Simulation summary

## monoclinic CaEu(CN2)Br2 [Cm]
r²SCAN results
gap slope with pressure: -42.8 meV/GPa
calculated gap slope with log volume: 1.72 eV
calculated least direct gap slope with log volume: 1.64 eV
log moment slope with log volume: 0.00
hydrostatic bulk modulus: 40.2 GPa